Calculated properties

* InGaZnO4 (amorphous, quench rate = 3 K/ps), O atom (neighbours Ga at 1.84 Å (which has 4 O), Ga at 1.86 Å (4 O), In at 2.19 Å (5 O)), no defects, quench #2, broadening = 1 eV, energy calibrated to expt. ZnO peak: r2SCAN with half a core hole (remark: not checked against measurements; a learned potential made the glass) O K-edge absorption intensity at the top of peak 1 of 4 (as a cross section) 1.20 Mb, O K-edge XANES peak height (absolute cross section, 2nd of 4 peaks) 0.93 Mb, σ_peak (O K-edge XAS, peak 3 of 4) 0.45 Mb, peak absorption cross section σ_peak at the oxygen K edge (4th peak out of 4) 0.46 Mb